Calculated properties

Compound  Case  Theory  Result
gaseous InF(NH2)2  name: diamidofluoroindium  ωB97M-V//ωB97X-D3(BJ)  N 2p share of the orbital emptied by vertical ionization 92 %; root-mean-square radius of the orbital emptied by vertical ionization 1.5 Å
gaseous SnF(NH2)  name: amidofluorotin  ωB97M-V//ωB97X-D3(BJ)  N 2p share of the orbital emptied by vertical ionization 89 %; Sn 5p share of the orbital emptied by vertical ionization 8 %; root-mean-square radius of the orbital emptied by vertical ionization 1.2 Å
gaseous GeCl3(dmae)  name: trichloro(2-dimethylaminoethoxy)germane  ωB97M-V//ωB97X-D3(BJ)  N 2p share of the orbital emptied by vertical ionization 49 %; Cl 3p share of the orbital emptied by vertical ionization 16 %; H 1s share of the orbital emptied by vertical ionization 14 %; O 2p share of the orbital emptied by vertical ionization 9 %; C 2p share of the orbital emptied by vertical ionization 7 %; root-mean-square radius of the orbital emptied by vertical ionization 2.0 Å
gaseous In(Me-amd)  name: (N,N'-dimethylacetamidinato)indium  ωB97M-V//ωB97X-D3(BJ)  N 2p share of the orbital emptied by vertical ionization 87 %; H 1s share of the orbital emptied by vertical ionization 10 %; root-mean-square radius of the orbital emptied by vertical ionization 1.8 Å
gaseous TaF5(NHMe2)  name: (dimethylamine)pentafluorotantalum  ωB97M-V//ωB97X-D3(BJ)  N 2p share of the orbital emptied by vertical ionization 52 %; H 1s share of the orbital emptied by vertical ionization 19 %; C 2p share of the orbital emptied by vertical ionization 12 %; F 2p share of the orbital emptied by vertical ionization 9 %; root-mean-square radius of the orbital emptied by vertical ionization 1.8 Å
gaseous SiMe3(NiPr2)  name: (diisopropylamino)trimethylsilane  ωB97M-V//ωB97X-D3(BJ)  N 2p share of the orbital emptied by vertical ionization 70 %; C 2p share of the orbital emptied by vertical ionization 21 %; C 2s share of the orbital emptied by vertical ionization 4 %; root-mean-square radius of the orbital emptied by vertical ionization 1.7 Å
gaseous InMe2(NCO)  name: (isocyanato)dimethylindium  ωB97M-V//ωB97X-D3(BJ)  N 2p share of the orbital emptied by vertical ionization 36 %; C 2p share of the orbital emptied by vertical ionization 35 %; O 2p share of the orbital emptied by vertical ionization 20 %; root-mean-square radius of the orbital emptied by vertical ionization 2.3 Å
gaseous Sn(NEtMe)4  name: tetrakis(ethylmethylamido)tin  ωB97M-V//ωB97X-D3(BJ)  N 2p share of the orbital emptied by vertical ionization 77 %; H 1s share of the orbital emptied by vertical ionization 14 %; C 2p share of the orbital emptied by vertical ionization 6 %; root-mean-square radius of the orbital emptied by vertical ionization 2.0 Å
gaseous Zr(NCO)4  name: tetrakis(isocyanato)zirconium  ωB97M-V//ωB97X-D3(BJ)  N 2p share of the orbital emptied by vertical ionization 63 %; O 2p share of the orbital emptied by vertical ionization 33 %; root-mean-square radius of the orbital emptied by vertical ionization 2.9 Å
gaseous Ti(NEtMe)4  name: tetrakis(ethylmethylamido)titanium  ωB97M-V//ωB97X-D3(BJ)  N 2p share of the orbital emptied by vertical ionization 75 %; H 1s share of the orbital emptied by vertical ionization 12 %; C 2p share of the orbital emptied by vertical ionization 7 %; root-mean-square radius of the orbital emptied by vertical ionization 2.2 Å
gaseous HfCl3(NHMe)  name: trichloro(methylamido)hafnium  ωB97M-V//ωB97X-D3(BJ)  N 2p share of the orbital emptied by vertical ionization 70 %; H 1s share of the orbital emptied by vertical ionization 9 %; Cl 3p share of the orbital emptied by vertical ionization 8 %; Hf 5d share of the orbital emptied by vertical ionization 8 %; root-mean-square radius of the orbital emptied by vertical ionization 1.6 Å
gaseous BH(NMe2)2  name: bis(dimethylamino)borane  ωB97M-V//ωB97X-D3(BJ)  N 2p share of the orbital emptied by vertical ionization 77 %; H 1s share of the orbital emptied by vertical ionization 19 %; root-mean-square radius of the orbital emptied by vertical ionization 2.0 Å
gaseous Si(NMe2)4  name: tetrakis(dimethylamino)silane  ωB97M-V//ωB97X-D3(BJ)  N 2p share of the orbital emptied by vertical ionization 77 %; H 1s share of the orbital emptied by vertical ionization 18 %; root-mean-square radius of the orbital emptied by vertical ionization 2.4 Å
gaseous Zn(NEtMe)2  name: bis(ethylmethylamido)zinc  ωB97M-V//ωB97X-D3(BJ)  N 2p share of the orbital emptied by vertical ionization 75 %; H 1s share of the orbital emptied by vertical ionization 18 %; root-mean-square radius of the orbital emptied by vertical ionization 1.5 Å
gaseous tBu-amd  name: the neutral radical of the N,N'-di-tert-butylacetamidinato ligand  ωB97M-V//ωB97X-D3(BJ)  N 2p share of the orbital emptied by vertical ionization 64 %; C 2p share of the orbital emptied by vertical ionization 21 %; N 2s share of the orbital emptied by vertical ionization 8 %; root-mean-square radius of the orbital emptied by vertical ionization 1.7 Å
gaseous BMe2(NMe2)  name: (dimethylamino)dimethylborane  ωB97M-V//ωB97X-D3(BJ)  N 2p share of the orbital emptied by vertical ionization 63 %; H 1s share of the orbital emptied by vertical ionization 20 %; B 2p share of the orbital emptied by vertical ionization 9 %; C 2p share of the orbital emptied by vertical ionization 7 %; root-mean-square radius of the orbital emptied by vertical ionization 1.6 Å